a-InGaZnO (In:Ga:Zn = 1:1:4), O atom (bonded to 1 In, 1 Ga and 1 Zn; 2.38 Å from the defect) at an O vacancy (charge 0; the missing O was bonded to 1 In, 1 Ga and 1 Zn; nearest metals Ga at 1.4 Å, Zn at 1.5 Å, In at 2.8 Å, Ga at 3.3 Å and Zn at 3.5 Å) by r2SCAN meta-GGA (remark: not checked against measurements; a learned potential made the glass; with the core hole its sign may differ) -> initial-state oxygen 1s core-electron binding energy minus its mean value in the film without defects 0.22 eV, initial-state O 1s core-level binding energy shift relative to the same atom in the defect-free structure 0.14 eV
θ-alumina, Al vacancy, charge -2, spin 1/2, on the Al site with 4 O at a mean 1.77 Å, about Cs symmetry, nucleus: O with 4 Al at 1.80 to 2.07 Å, 2.62 Å from the atom with the most spin, mean of 2 alike by r²SCAN on HSE06 geometries (remark: in a test radical the isotropic part was over 25% off the all-electron value) -> ¹⁷O A_iso -8.55 MHz, anisotropic ¹⁷O hyperfine coupling constant b (A∥ = a + 2b) -6.84 MHz